We ran DFT-r2SCAN on the (001) Sc$_4$GeS$_2$ surface (I4/mmm, #139) and found that its surface energy is 0.8 J/m2.